Simulation summary

Compound & Space group & Case & Theory & Remark & Principal ³⁵Cl hyperfine value (smallest in size) [MHz] & Principal ³⁵Cl hyperfine value (middle in size) [MHz] & Principal ³⁵Cl hyperfine value (largest in size) [MHz] \\
\hline
monoclinic ZrO2 & P21/c & Ca on Zr's site next to Cl on O's site, charge 0, spin 1/2, on the O site with 3 Zr at a mean 2.09 Å, about C1 symmetry, nucleus: Cl with 3 O at 2.43 to 2.68 Å, 3 Zr at 2.48 to 2.87 Å and 1 Ca at 2.59 Å, part of the defect, 2.43 Å from the atom with the most spin & hybrid DFT (HSE06) & this charge is never the stable one; the isotropic part lacks core polarization; in a test radical the isotropic part was over 25% off the all-electron value & 29.8 & 29.9 & 110 \\
diamond cubic Si & Fd-3m & interstitial Cl, charge 0, spin 1/2, about C2 symmetry, nucleus: Cl with 2 Si at 2.17 Å, part of the defect, 2.17 Å from the atom with the most spin & hybrid DFT (HSE06) & the cell is far too small for this state; sensitive to the k-mesh; the isotropic part lacks core polarization; in a test radical the isotropic part was over 25% off the all-electron value & 41.2 & 44.8 & 45.2 \\